Computed values

- LaRb3S6Y2 [C2/m, no. 12]: r2SCAN+rVV10 electron mass (along b) 0.57 m_e, electron mass (at 8° from a) 0.58 m_e, electron mass (at 8° from the normal to the ab plane) 0.69 m_e
- C2SSnZr4 [P-6m2, no. 187]: r²SCAN volume 16.8 Å³/atom
- CrRu5Si4 [P4/mmm, no. 123]: r²SCAN electrons per atom (filled shells, Cr 3d) 4.9, band centre from the Fermi level (filled shells, Cr 3d) -2.08 eV, electrons per atom (filled shells, Ru 4d) 7.5, band centre from the Fermi level (filled shells, Ru 4d) -3.17 eV, electrons per atom (filled shells, Si 3p) 2.5, band centre from the Fermi level (filled shells, Si 3p) -5.23 eV
- KSe4Tl2V [I-42m, no. 121]: r2SCAN+rVV10 shear modulus 7.5 GPa, Young's modulus 20.4 GPa, Poisson ratio 0.36, density 5.81 g/cm³, hydrostatic bulk modulus 24.3 GPa, universal anisotropy index 4.8